First-principles data

## YB$_{2}$C$_{2}$ in P4/mbm, No. 127
r2SCAN results
phonon-limited resistivity at 300 K: 17.0 μΩ cm

## inverse Heusler CoFe$_{2}$Ge
PBEsol results
phonon-limited resistivity at 300 K: 13.0 μΩ cm

## antiperovskite Lu3InN in Pm-3m
r2SCAN results
phonon-limited resistivity at 300 K: 23.0 μΩ cm

## Fe5Ir in P4/mmm
PBEsol results
phonon-limited resistivity at 300 K: 20.0 μΩ cm

## YNiC in P42/mmc
r2SCAN results
phonon-limited resistivity at 300 K: 8.9 μΩ cm

## LaTe$_{2}$ in Pma2, No. 28
PBEsol with spin–orbit coupling results
phonon-limited resistivity at 300 K: 44.0 μΩ cm

## V3Co in Pm-3n
r2SCAN results
phonon-limited resistivity at 300 K: 23.0 μΩ cm

## AgMgBaGe$_{2}$ in I$\bar{4}$m2, No. 119
r2SCAN results
phonon-limited resistivity at 300 K: 18.0 μΩ cm